Relaxed structures from a DFT study of Ga on P's site at the P core of the 30° Shockley partial in BP (F-43m)

They can include metastable forms and reference structures, such as a clean host or a free molecule. Learned potentials proposed many of the starting structures, and made any amorphous part.

The defect in the dipole's cell (B288GaP287, charge -1, net moment 1 μB), relaxed in r2SCAN:
576
Lattice="17.1489 -15.7539 0.7958 16.2748 15.7539 -0.6512 0 0 12.8304" pbc="T T T"
B 10.012 5.563 -0.203
P 10.014 7.542 -0.24
B 11.881 8.194 -0.152
B 22.995 8.19 -0.199
P 13.772 4.908 -0.098
P 19.336 4.909 -0.083
B 15.625 5.56 -0.08
B 21.173 5.572 -0.126
P 15.608 7.525 -0.094
P 21.156 7.526 -0.137
B 17.461 8.176 -0.091
P 17.468 10.139 -0.072
P 11.896 10.167 -0.134
B 13.77 10.809 -0.077
B 19.317 10.791 -0.092
P 17.545 2.288 -0.012
B 13.823 2.942 -0.044
B 19.379 2.949 -0.038
P 13.816 12.775 -0.015
P 19.344 12.755 -0.042
B 15.689 13.432 0.007
P 10.332 -0.368 0.14
P 15.792 -0.333 0.087
B 12.128 0.313 0.076
B 17.621 0.324 0.068
B 10.369 -2.344 0.24
B 21.469 -2.282 0.215
P 23.419 -5.554 0.365
B 8.581 -5.028 0.378
P 8.582 -3.116 0.369
P 25.292 -2.863 0.409
P 6.721 -5.628 0.463
B 25.289 -4.867 0.453
B 4.902 -2.345 0.565
B 27.21 -2.254 0.729
P 4.965 -0.338 0.659
B 3.184 0.347 0.773
P 32.965 -0.335 0.921
B 31.149 0.335 0.967
P 3.369 2.331 0.964
P 27.366 -0.284 1.088
B 5.204 3.029 1.107
P 5.289 4.939 1.135
B 27.598 3.023 1.227
P 27.619 4.964 1.256
B 7.188 5.549 1.266
B 9.07 8.212 1.328
P 9.193 2.258 1.446
P 25.767 2.394 1.41
P 10.972 4.903 1.433
B 23.935 5.608 1.372
P 23.924 7.548 1.377
B 11.034 2.929 1.518
B 22.142 2.966 1.505
P 16.561 4.906 1.533
P 22.106 4.925 1.465
B 12.83 5.564 1.488
B 18.406 5.561 1.521
P 12.817 7.534 1.468
P 18.387 7.521 1.508
B 14.679 8.183 1.506
B 20.232 8.175 1.478
P 20.233 10.131 1.492
P 14.691 10.151 1.528
B 16.552 10.802 1.543
P 7.668 -0.523 1.564
B 20.406 0.332 1.644
P 14.767 2.287 1.586
P 20.318 2.296 1.566
B 16.609 2.943 1.581
P 16.592 12.769 1.599
B 18.449 13.429 1.587
B 16.819 -12.772 1.745
P 13.026 -0.343 1.713
P 18.575 -0.33 1.674
P 24.075 -0.276 1.668
B 9.387 0.3 1.708
B 14.857 0.323 1.683
P 14.965 -13.433 1.751
P 16.866 -10.807 1.806
B 18.726 -10.154 1.825
P 18.744 -8.187 1.85
B 15.035 -7.53 1.843
P 15.02 -5.57 1.833
B 16.865 -4.914 1.824
P 11.289 -2.979 1.846
P 16.823 -2.951 1.777
B 13.113 -2.306 1.789
B 18.666 -2.294 1.775
B 13.185 -10.14 1.852
P 13.19 -8.186 1.87
B 20.607 -7.535 1.894
P 20.6 -5.565 1.875
B 11.32 -4.939 1.885
B 22.462 -4.903 1.934
P 22.43 -2.93 1.866
B 24.283 -2.234 1.924
P 24.354 -8.216 2.037
B 9.499 -7.564 1.967
P 9.491 -5.623 1.972
B 7.65 -2.423 1.954
B 25.762 0.535 1.986
P 26.233 -5.551 2.101
B 5.801 -4.978 2.089
P 5.811 -3.031 2.115
B 6.023 0.314 2.247
B 28.116 -4.921 2.254
P 28.154 -2.949 2.32
B 30.056 -2.313 2.393
P 2.273 -0.336 2.359
B 0.452 0.334 2.413
P 30.243 -0.333 2.556
B 28.464 0.337 2.634
P 6.203 2.28 2.61
P 28.511 2.332 2.775
B 8.136 2.87 2.94
P 8.134 4.871 2.912
B 26.699 5.616 2.881
B 24.839 3.114 2.976
P 24.84 5.014 2.97
B 10.008 5.549 3
P 10.006 7.538 2.967
B 23.002 8.182 3.008
P 23.056 2.333 3.113
P 13.772 4.907 3.112
P 19.341 4.908 3.124
B 15.626 5.561 3.129
B 21.179 5.57 3.08
P 15.609 7.526 3.114
P 21.159 7.525 3.069
B 11.877 8.19 3.057
B 17.463 8.178 3.116
P 17.471 10.143 3.135
P 11.892 10.167 3.076
B 13.766 10.808 3.134
B 19.324 10.796 3.114
B 23.091 0.354 3.219
P 11.979 2.278 3.154
P 17.552 2.289 3.195
B 13.825 2.941 3.172
B 19.386 2.947 3.168
P 13.809 12.776 3.198
P 19.359 12.762 3.161
B 15.681 13.431 3.22
P 17.717 -13.435 3.341
P 15.808 -0.332 3.291
P 21.304 -0.317 3.283
B 12.069 0.314 3.305
B 17.64 0.325 3.271
B 14.071 -12.762 3.383
B 19.582 -12.774 3.362
P 14.1 -10.801 3.436
P 19.648 -10.806 3.432
B 15.949 -10.148 3.42
P 15.96 -8.185 3.443
B 17.813 -7.531 3.449
P 17.801 -5.568 3.437
B 14.09 -4.919 3.437
P 14.05 -2.959 3.394
P 19.612 -2.949 3.404
B 15.885 -2.296 3.37
B 21.458 -2.281 3.426
P 10.231 -0.371 3.369
B 21.518 -10.134 3.506
P 10.427 -8.201 3.545
P 21.539 -8.175 3.524
B 12.266 -7.536 3.486
P 12.253 -5.583 3.477
B 19.654 -4.913 3.459
B 10.353 -2.328 3.451
B 23.416 -7.536 3.607
P 23.421 -5.55 3.573
B 8.554 -4.958 3.586
P 8.538 -2.995 3.58
P 25.305 -2.873 3.611
P 6.718 -5.623 3.671
B 25.295 -4.87 3.658
B 4.94 -2.346 3.766
B 27.234 -2.265 3.919
P 5.082 -0.364 3.863
B 25.798 0.531 3.873
B 3.249 0.325 3.956
P 32.943 -0.336 4.149
P 3.376 2.306 4.149
P 27.476 -0.297 4.187
B 31.122 0.334 4.201
B 5.277 2.943 4.23
P 5.308 4.921 4.31
B 27.612 3.029 4.405
P 25.791 2.389 4.475
P 27.623 4.967 4.455
B 7.191 5.549 4.47
B 9.069 8.212 4.538
P 10.957 4.895 4.64
B 23.934 5.609 4.605
P 23.924 7.548 4.6
P 9.117 2.232 4.651
B 10.993 2.919 4.705
B 22.138 2.968 4.722
P 16.563 4.906 4.74
P 22.104 4.926 4.68
B 12.823 5.557 4.695
B 18.407 5.56 4.728
P 12.813 7.529 4.675
P 18.387 7.52 4.715
B 14.677 8.179 4.713
B 20.231 8.172 4.685
P 14.691 10.147 4.734
P 20.229 10.126 4.702
B 16.553 10.799 4.748
P 24.181 -0.27 4.765
P 14.773 2.287 4.792
P 20.315 2.296 4.782
B 16.612 2.943 4.788
P 16.594 12.765 4.802
B 18.453 13.424 4.789
P 13.043 -0.342 4.902
P 18.566 -0.33 4.899
B 14.867 0.323 4.878
B 20.389 0.331 4.874
P 14.956 -13.434 4.968
B 16.811 -12.771 4.959
P 16.863 -10.806 5.016
B 18.724 -10.15 5.035
P 15.02 -5.57 5.042
B 16.864 -4.914 5.032
P 11.292 -2.979 5.045
P 16.822 -2.951 4.987
B 13.116 -2.306 4.991
B 18.663 -2.294 4.986
B 9.277 0.281 4.983
B 13.187 -10.137 5.057
P 13.191 -8.184 5.078
P 18.744 -8.183 5.06
B 15.035 -7.529 5.051
B 20.605 -7.522 5.107
P 20.601 -5.555 5.087
B 11.322 -4.939 5.086
B 22.468 -4.896 5.141
P 22.441 -2.92 5.071
B 24.306 -2.226 5.115
P 24.353 -8.212 5.244
B 9.498 -7.564 5.161
P 9.492 -5.622 5.158
P 26.23 -5.549 5.311
B 5.795 -4.986 5.3
P 5.797 -3.043 5.342
B 7.624 -2.43 5.256
B 28.11 -4.917 5.466
P 28.144 -2.94 5.537
P 2.295 -0.343 5.549
B 5.912 0.314 5.538
B 30.039 -2.309 5.608
B 0.476 0.331 5.602
P 7.613 -0.537 5.66
P 30.156 -0.324 5.791
P 6.187 2.272 5.848
B 28.312 0.36 5.872
P 28.463 2.337 5.987
P 8.126 4.871 6.124
B 26.704 5.606 6.086
B 8.121 2.873 6.163
B 24.901 2.962 6.176
P 24.872 4.934 6.173
B 10.003 5.545 6.209
P 10.004 7.535 6.174
B 22.996 8.187 6.214
P 23.082 2.314 6.314
P 13.771 4.907 6.318
P 19.337 4.909 6.332
B 15.625 5.56 6.336
B 21.173 5.571 6.288
P 15.607 7.524 6.322
P 21.156 7.524 6.277
B 11.876 8.186 6.263
B 17.461 8.175 6.324
P 17.466 10.138 6.343
P 11.892 10.163 6.281
B 13.767 10.805 6.338
B 19.317 10.788 6.323
B 23.225 0.358 6.4
P 11.969 2.277 6.351
P 17.548 2.288 6.404
B 13.819 2.942 6.371
B 19.381 2.948 6.377
P 13.813 12.773 6.4
P 19.34 12.751 6.372
B 15.686 13.429 6.422
P 17.731 -13.438 6.538
P 15.793 -0.334 6.502
P 21.377 -0.319 6.471
B 12.127 0.313 6.492
B 17.622 0.324 6.483
B 14.044 -12.768 6.593
B 19.604 -12.781 6.561
P 14.091 -10.804 6.645
P 19.653 -10.813 6.635
B 15.943 -10.15 6.628
P 17.802 -5.566 6.645
B 14.086 -4.919 6.645
P 14.046 -2.958 6.602
P 19.617 -2.943 6.612
B 15.88 -2.297 6.578
B 21.47 -2.281 6.631
P 10.332 -0.366 6.56
B 21.528 -10.17 6.702
P 15.958 -8.186 6.651
P 21.545 -8.192 6.722
B 12.263 -7.538 6.693
B 17.812 -7.53 6.658
P 12.248 -5.582 6.685
B 19.656 -4.908 6.669
B 10.367 -2.344 6.655
P 10.422 -8.2 6.752
B 23.417 -7.54 6.815
P 23.419 -5.551 6.782
B 8.579 -5.027 6.788
P 8.579 -3.115 6.784
P 25.293 -2.862 6.825
P 6.721 -5.632 6.876
B 25.289 -4.866 6.869
B 4.905 -2.352 6.976
B 27.209 -2.254 7.145
P 4.955 -0.356 7.106
B 3.171 0.328 7.193
P 32.961 -0.338 7.334
B 31.146 0.335 7.38
P 3.357 2.306 7.37
B 5.263 2.942 7.441
P 27.365 -0.284 7.503
P 5.304 4.915 7.527
B 27.597 3.023 7.642
P 27.618 4.965 7.671
B 7.187 5.545 7.684
B 9.068 8.208 7.745
P 25.767 2.394 7.826
P 10.96 4.898 7.847
B 23.935 5.607 7.787
P 23.924 7.547 7.792
P 9.138 2.238 7.864
B 11.002 2.926 7.913
B 22.142 2.966 7.92
P 16.561 4.905 7.948
P 22.106 4.925 7.88
B 12.824 5.559 7.902
B 18.406 5.56 7.936
P 12.812 7.53 7.883
P 18.386 7.519 7.923
B 14.676 8.18 7.921
B 20.231 8.171 7.893
P 14.687 10.147 7.943
P 20.231 10.125 7.908
P 7.669 -0.543 8.009
P 14.768 2.286 7.998
P 20.319 2.296 7.981
B 16.61 2.942 7.994
B 16.549 10.798 7.958
P 16.588 12.764 8.013
B 18.443 13.419 8.002
P 13.027 -0.343 8.128
P 18.575 -0.329 8.09
P 24.075 -0.276 8.084
B 9.382 0.289 8.132
B 14.857 0.323 8.097
B 20.406 0.332 8.059
P 14.96 -13.434 8.163
B 16.811 -12.773 8.154
P 16.864 -10.808 8.22
B 18.727 -10.155 8.24
P 15.02 -5.57 8.248
B 16.865 -4.913 8.239
P 16.823 -2.951 8.193
B 13.113 -2.307 8.203
B 18.665 -2.292 8.191
B 13.184 -10.14 8.268
P 13.189 -8.186 8.286
P 18.744 -8.188 8.265
B 15.034 -7.53 8.259
B 20.608 -7.536 8.31
P 20.601 -5.565 8.292
B 11.32 -4.939 8.299
P 11.289 -2.979 8.261
P 22.431 -2.93 8.283
B 24.283 -2.234 8.34
B 9.498 -7.565 8.38
P 9.491 -5.624 8.385
B 22.462 -4.904 8.351
B 7.648 -2.441 8.375
B 25.762 0.535 8.401
P 24.352 -8.217 8.453
P 26.232 -5.554 8.516
B 5.8 -4.989 8.5
P 5.809 -3.049 8.529
B 28.115 -4.923 8.67
P 28.153 -2.95 8.736
B 6.017 0.286 8.68
B 30.054 -2.315 8.808
P 2.258 -0.348 8.779
B 0.442 0.329 8.825
P 30.242 -0.335 8.971
B 28.464 0.337 9.049
P 6.197 2.247 9.05
P 28.511 2.332 9.19
P 8.129 4.858 9.335
B 26.698 5.616 9.296
B 8.126 2.859 9.385
B 24.839 3.114 9.393
P 24.84 5.015 9.386
B 10.003 5.542 9.418
P 10.003 7.533 9.384
B 23.002 8.18 9.423
P 23.056 2.333 9.529
P 13.769 4.905 9.525
P 19.34 4.908 9.539
B 15.623 5.559 9.543
B 21.179 5.569 9.495
P 15.607 7.523 9.529
P 21.159 7.524 9.485
B 11.875 8.187 9.473
B 17.46 8.175 9.531
P 17.468 10.137 9.55
P 11.89 10.165 9.491
B 13.765 10.806 9.549
B 19.318 10.787 9.529
B 23.09 0.354 9.635
P 11.972 2.275 9.559
P 17.551 2.289 9.609
B 13.82 2.939 9.576
B 19.386 2.947 9.583
P 19.353 12.748 9.575
P 13.808 12.774 9.613
B 15.68 13.429 9.636
P 17.709 -13.44 9.743
P 15.808 -0.332 9.706
P 21.304 -0.317 9.698
B 12.07 0.313 9.718
B 17.64 0.325 9.686
B 14.07 -12.762 9.798
B 19.568 -12.783 9.767
P 19.646 -10.816 9.846
B 15.948 -10.148 9.835
P 14.05 -2.958 9.809
P 19.612 -2.949 9.82
B 15.884 -2.296 9.785
B 21.458 -2.281 9.841
P 10.233 -0.37 9.791
P 14.1 -10.801 9.851
B 21.523 -10.172 9.916
P 15.96 -8.186 9.858
P 21.544 -8.196 9.932
B 12.266 -7.536 9.901
B 17.813 -7.532 9.864
P 12.253 -5.583 9.892
P 17.801 -5.568 9.852
B 14.09 -4.919 9.852
B 19.654 -4.914 9.875
B 10.353 -2.329 9.866
P 10.427 -8.201 9.96
B 23.417 -7.547 10.026
P 23.421 -5.556 9.99
B 8.556 -4.965 10
P 8.543 -3.006 10
P 25.304 -2.876 10.026
P 6.718 -5.625 10.086
B 25.294 -4.874 10.074
B 4.929 -2.373 10.167
B 27.233 -2.267 10.334
P 5.061 -0.409 10.275
B 25.798 0.53 10.289
B 3.238 0.312 10.363
P 3.347 2.297 10.549
P 27.476 -0.298 10.602
P 32.94 -0.337 10.566
B 31.12 0.334 10.616
B 5.171 2.934 10.551
P 5.306 4.882 10.743
B 27.613 3.029 10.821
P 25.792 2.389 10.891
P 27.623 4.967 10.87
B 7.194 5.521 10.902
B 23.933 5.61 11.021
P 23.924 7.549 11.017
B 9.068 8.206 10.955
P 9.134 2.235 11.099
B 11.005 2.913 11.111
B 22.137 2.968 11.138
P 10.958 4.892 11.058
P 22.104 4.927 11.096
B 12.823 5.556 11.109
B 18.406 5.56 11.142
P 12.814 7.529 11.091
P 18.386 7.519 11.13
B 14.678 8.179 11.128
B 20.23 8.171 11.1
P 14.691 10.147 11.149
P 20.229 10.125 11.117
P 24.181 -0.271 11.18
P 14.769 2.287 11.203
P 20.314 2.296 11.197
B 16.61 2.943 11.201
P 16.561 4.906 11.155
B 16.553 10.799 11.164
P 16.596 12.765 11.218
B 18.454 13.425 11.205
P 13.043 -0.341 11.317
P 18.565 -0.33 11.314
B 14.867 0.323 11.292
B 20.389 0.331 11.289
P 14.958 -13.434 11.382
B 16.815 -12.773 11.372
P 16.863 -10.808 11.43
B 18.724 -10.153 11.45
B 16.864 -4.914 11.447
P 16.821 -2.951 11.402
B 13.116 -2.306 11.405
B 18.663 -2.294 11.401
B 9.278 0.279 11.396
B 13.187 -10.138 11.472
P 13.191 -8.184 11.493
P 18.744 -8.187 11.473
B 15.035 -7.529 11.466
B 20.608 -7.534 11.517
P 15.02 -5.57 11.457
P 20.603 -5.563 11.498
B 11.322 -4.939 11.501
P 11.292 -2.98 11.461
P 22.441 -2.922 11.485
B 24.306 -2.227 11.53
B 9.499 -7.564 11.578
P 9.492 -5.624 11.575
B 22.468 -4.899 11.556
P 24.352 -8.23 11.664
P 26.228 -5.553 11.726
B 5.794 -4.985 11.716
B 7.638 -2.443 11.67
P 5.8 -3.043 11.756
B 28.109 -4.918 11.882
B 5.896 0.22 11.879
P 28.143 -2.941 11.952
B 30.039 -2.309 12.023
P 7.602 -0.543 12.047
P 2.294 -0.339 11.966
B 0.475 0.332 12.017
P 30.157 -0.324 12.207
B 28.313 0.36 12.287
Ga 6.258 2.265 12.314
P 28.466 2.337 12.402
B 26.704 5.606 12.502
B 8.252 2.891 12.646
B 24.901 2.962 12.591
P 8.156 4.856 12.558
P 24.872 4.934 12.589
P 23.082 2.314 12.73
B 23.225 0.358 12.815
P 11.977 2.277 12.767
P 21.376 -0.319 12.886
P 17.734 -13.437 12.955
B 14.049 -12.768 13.009
B 19.603 -12.78 12.979
P 19.651 -10.814 13.05
B 15.945 -10.151 13.043
P 14.045 -2.958 13.018
P 19.617 -2.946 13.025
B 15.879 -2.297 12.993
P 14.092 -10.804 13.06
B 21.523 -10.174 13.122
P 15.959 -8.187 13.066
P 21.545 -8.198 13.135
B 12.263 -7.538 13.109
B 17.813 -7.532 13.072
P 12.248 -5.582 13.101
P 17.802 -5.567 13.059
B 14.086 -4.919 13.06
B 19.657 -4.911 13.081
P 10.422 -8.199 13.168
B 23.416 -7.544 13.23
